{"formula": "orthorhombic Sc4HgS2", "sg": "Cmcm", "case": "(1 3 1) facet", "xc": "r2SCAN+rVV10", "surface energy σ [J m⁻²]": 1.3}
{"formula": "chalcopyrite CuGaTe2", "sg": "I-42d", "xc": "r2SCAN+rVV10", "density [g/cm^3]": 6.00, "formation energy with respect to competing phases [meV per atom]": -33, "atomization energy per atom [eV atom⁻¹]": 3.36, "measured": "density = 5.99 g/cm³ (chalcopyrite), cohesive energy = 3.239 eV per atom (heat of atomization)"}
{"formula": "Na2GeS3", "sg": "P21/c", "xc": "r2SCAN", "density [g/cm^3]": 2.55, "formation energy with respect to competing phases [meV per atom]": -10, "atomization energy per atom [eV atom⁻¹]": 3.47, "measured": "density = 2.6 g/cm³ (monoclinic, calculated from lattice parameters, X-ray)"}
{"formula": "tetragonal CdAl4Sb4S", "sg": "I-4", "xc": "HSE06+D3", "computed E_g [eV]": 1.8}
{"formula": "wurtzite ZnO", "case": "Au_Zn center", "xc": "the study of a defect (r2SCAN, against HSE06's band edges)", "ΔH_f of the defect at E_F = E_VBM + E_g/2 in its most favorable growth limit [eV]": 2.90}
{"formula": "tetragonal Mn3Ge5", "sg": "P-4n2", "case": "Ga in dilute solid solution", "xc": "r2SCAN", "Ga solution energy E_sol [eV]": -0.13, "enthalpy of solution of Ga at saturation [eV]": 0.03, "misfit volume of Ga [Å³]": 3.1, "solution enthalpy difference (at saturation minus from the element) [eV]": 0.16}
{"formula": "hexagonal DyPdPb", "sg": "P-62m", "case": "(11-21) facet", "xc": "r2SCAN", "r2SCAN E_ads(H2S, molecular) [eV]": -0.68}
{"formula": "trigonal ZrTeSe", "sg": "P3m1", "xc": "r2SCAN+rVV10", "average volume per atom [Å^3/atom]": 28}
{"formula": "hexagonal BiNi2Te2", "sg": "P63/mmc", "case": "(0001) facet, nonmagnetic calculation", "xc": "optB86b-vdW", "vacuum work function [eV]": 4.9}
{"formula": "zinc-blende AlSb", "case": "(1 1 0) facet", "xc": "r2SCAN", "surface energy σ [J m⁻²]": 0.7}
{"formula": "monoclinic ordered PbBr0.5Cl1.5", "sg": "C2/m", "case": "Tl_Pb center", "xc": "the study of a defect (r2SCAN+rVV10, against HSE06's band edges)", "ΔH_f of the defect at E_F = E_VBM + E_g/2 in its most favorable growth limit [eV]": 0.50}
{"formula": "rock-salt NiO", "xc": "r2SCAN+U+rVV10", "density [g/cm^3]": 6.84, "formation energy with respect to competing phases [meV per atom]": -96, "measured": "density = 6.67 g/cm³ (slightly nickel-deficient)"}